[DFT (r2SCAN)] layered hexagonal GaN co-doped with 8.33 cat% Mg and 8.33 cat% Zr, held flat, Ga40Mg4Zr4N48 SQS supercell, one configuration, coherent with wurtzite (0001) at 0% biaxial strain (remark: not checked against measurements): energy above the wurtzite film = 430.4 meV per formula unit
[r2SCAN+rVV10] layered hexagonal (held flat) AlN with Zr on 6.25% of the cation sites and compensating vacancies on 2.08% of the cation sites, clamped to the wurtzite phase's (0001) plane at -3% biaxial strain, one quasi-random Al44Zr3N48 cell (remark: not checked against measurements): energy above the wurtzite film = 551.0 meV per formula unit
[HSE06 on r2SCAN+rVV10 geometries] layered hexagonal AlN co-doped with 16.7 cat% Zn and 16.7 cat% Si, held flat, Al32Zn8Si8N48 SQS supercell, one configuration, coherent with wurtzite (0001) at -1% biaxial strain (remark: not checked against measurements): energy above the wurtzite film = 573.1 meV per formula unit
[DFT (r2SCAN)] layered hexagonal GaN co-doped with 8.33 cat% Mg and 8.33 cat% Ti, held flat, Ga40Mg4Ti4N48 SQS supercell, one configuration, coherent with wurtzite (0001) at +2% biaxial strain (remark: not checked against measurements): energy above the wurtzite film = 359.6 meV per formula unit